First-principles data

crystal	space group	functional	calculated minimum vertical gap between the valence and conduction bands [eV]
BeCN2	I-4m2, #119	HSE	5.39